Simulation summary

crystal; space group; system; measured; method; remark; bulk modulus [GPa]
Ta3Al; P4/mmm; -; -; MACE-MPA-0 (machine-learned potential); -; 183
Cr4FeAl5; P4/mmm; -; -; MACE-MPA-0 (machine-learned potential); -; 109
Zr2V2C3N; R-3m; -; -; PBEsol; -; 276
CdFe2Si; P4/mmm; -; -; PBEsol; -; 157
ZnSb2O6; P-31m; -; -; N12; -; 136
Cu2Se3; Immm; -; -; MACE-MPA-0 (machine-learned potential); -; 60
Ni6TiGe; P4/mmm; -; -; HSE06; -; 212
SrAu3Al2; P6/mmm; -; -; r²SCAN; -; 91
AlCu6Ni; P4/mmm; -; -; MACE-MPA-0 (machine-learned potential); -; 135
C6H5IN2; P-1; -; -; PET-MAD-S 1.6+D3(BJ) (machine-learned potential); -; 12
AlFeNbMg; F-43m; using the MgNbRuAl cell parameters; -; N12; -; 104
La4PTe2Se; P2/m; on the lattice of La4PTe2S; -; PBEsol; -; 77
KNaTa2O6; Amm2; -; -; PBEsol; -; 205
ZnHg3Te4; R3m; -; -; GAM; -; 28
NaBa2O6Br; Fm-3m; -; -; LDA; -; 104
Nb2WGe2Si4; C2/m; -; -; PET-MAD-S 1.6 (machine-learned potential); -; 160
PbO; Fm-3m; -; PbO (massicot, Pbcm): bulk modulus = 22.7 GPa (single crystal, isothermal, single-crystal XRD compression); r²SCAN; -; 100
Pd2NiCo; P-6m2; -; -; SevenNet-l3i5 (machine-learned potential); -; 172
Co8Ir; I4/mmm; -; -; SevenNet-0 (machine-learned potential); -; 202
In2Pt3CuCe4; Amm2; -; -; PBEsol; -; 100
Ir3FeNb2; Cmmm; -; -; r²SCAN; -; 265
Mn2Mg2S3Se; R-3m; -; -; PET-OMat-S (machine-learned potential); not the ground state; 66
YGe3; I4/mmm; using the YSi3 cell parameters; -; PBEsol; -; 137
Sr2ZrSnO6; Pmm2; -; -; SevenNet-l3i5 (machine-learned potential); -; 134